Crystal  Case  Theory  Remark  pre-modification mean ICOHP of intact back bonds to Si for lifted surface Si coordinated by 3 added F [eV]  ICOHP_avg of the unbroken back bonds to Si following modification (raised surface Si bearing 3 added F) [eV]
Si(110)-H surface (one H on each top Si atom) at an adsorbed HF coverage of 2.4 per nm²  1.25 nm² supercell  r2SCAN+rVV10  a rebuilt layer, which a real surface needn't reach; from a provisional projection  -5.58  -6.09